Simulation summary

When a C-on-Te substitution (C$_\text{Te}$) in orthorhombic Cd$_4$TeSe$_3$ (Pmm2) is calculated with the study of a defect (r2SCAN+rVV10, along one configuration coordinate), the full width at half-maximum (FWHM) of the defect-related PL band at 300 K is 0.30 eV and the total Huang-Rhys (HR) factor of the defect centre is 18.0.
When a P-on-Se substitution (P$_\text{Se}$) in tetragonal Cd$_2$TeSe (P$\bar{4}$m2) is calculated with the study of a defect (r2SCAN+rVV10, along one configuration coordinate), the full width at half-maximum (FWHM) of the defect-related PL band at 300 K is 0.14 eV.
When a P-on-Se substitution (P$_\text{Se}$) in orthorhombic C$_2$N$_2$Se (Cmce) is calculated with the study of a defect (r2SCAN+rVV10, along one configuration coordinate), the full width at half-maximum (FWHM) of the defect-related PL band at 300 K is 0.36 eV and the total Huang-Rhys (HR) factor of the defect centre is 5.2.
When an Ag-on-Cd substitution (Ag$_\text{Cd}$) in monoclinic Cd$_2$Zn$_2$TeSe$_3$ (C2) is calculated with the study of a defect (r2SCAN+rVV10, along one configuration coordinate), the full width at half-maximum (FWHM) of the defect-related PL band at 300 K is 0.21 eV and the total Huang-Rhys (HR) factor of the defect centre is 7.8.
When an As-on-O substitution (As$_\text{O}$) in tetragonal BiCoC$_3$O$_3$ (I4$_1$/amd) is calculated with the study of a defect (r2SCAN+rVV10, along one configuration coordinate), the full width at half-maximum (FWHM) of the defect-related PL band at 300 K is 0.33 eV and the total Huang-Rhys (HR) factor of the defect centre is 2.7.
We ran the study of a defect (r2SCAN, along one configuration coordinate) on V on In's site in Cu2ZnIn2S5 (Cm) and found that its full width at half-maximum (FWHM) of the defect-related PL band at 300 K is 0.19 eV.
We ran the study of a defect (r2SCAN, along one configuration coordinate) on V on Ge's site in MgGeP2 (I-42d) and found that its full width at half-maximum (FWHM) of the defect-related PL band at 300 K is 0.23 eV and its total Huang-Rhys (HR) factor of the defect centre is 3.7.
When a Ti-on-Ag substitution (Ti$_\text{Ag}$) in monoclinic Ag$_2$HgGeTe$_3$S (Cm) is calculated with the study of a defect (r2SCAN+rVV10, along one configuration coordinate), the full width at half-maximum (FWHM) of the defect-related PL band at 300 K is 0.22 eV and the total Huang-Rhys (HR) factor of the defect centre is 9.3.
When a Cr-on-In substitution (Cr$_\text{In}$) in monoclinic AgHg$_2$InS$_4$ (silver mercury indium sulfide) (Cm) is calculated with the study of a defect (r2SCAN+rVV10, along one configuration coordinate), the full width at half-maximum (FWHM) of the defect-related PL band at 300 K is 0.26 eV and the total Huang-Rhys (HR) factor of the defect centre is 8.8.
We ran the study of a defect (r2SCAN, along one configuration coordinate) on a Li-on-Mg substitution (Li$_\text{Mg}$) in pyrite-type MgO$_2$ and found that its full width at half-maximum (FWHM) of the defect-related PL band at 300 K is 0.92 eV and its total Huang-Rhys (HR) factor of the defect centre is 14.9.
When a Sc-on-Ni substitution (Sc$_\text{Ni}$) in cubic Mg$_6$NiO$_8$ (magnesium nickel oxide) (Fm$\bar{3}$m) is calculated with the study of a defect (r2SCAN, along one configuration coordinate), the full width at half-maximum (FWHM) of the defect-related PL band at 300 K is 0.43 eV and the total Huang-Rhys (HR) factor of the defect centre is 5.7.
We ran the study of a defect (r2SCAN, along one configuration coordinate) on a Sb-on-Ti substitution (Sb$_\text{Ti}$) in tetragonal Hf$_3$TiO$_8$ (hafnium titanium oxide) (I$\bar{4}$2m) and found that its full width at half-maximum (FWHM) of the defect-related PL band at 300 K is 0.68 eV and its total Huang-Rhys (HR) factor of the defect centre is 18.0.